Calculations on the surface reaction HCOOH* → CHOH* + O* over Mo(321) in the presence of 1.8 adsorbed acac groups per nm² (1.67 nm² cell, acac: acetylacetonate) with rev-vdW-DF2 (remark: the layer has a lower arrangement that the search missed) yield a O-C distance in the transition state (breaking bond) of 1.76 Å, a magnitude of the transition state's imaginary frequency (rigid slab) of 534 cm-1, a net Bader charge on the adsorbate in the transition state of -1.30 e and a zero-point correction to the forward barrier of -0.12 eV.